compound  symmetry  system  method  net μ_spin per cell [μB]  maximum local spin moment [μB]
monoclinic Hf1 S8 Sn2 Zr1  C2/m, #12  arsenic dopant on a sulfur site (next to 1 Hf, 1 Sn and 1 Zr), 1-in-32 replacement  r²SCAN  1  0.422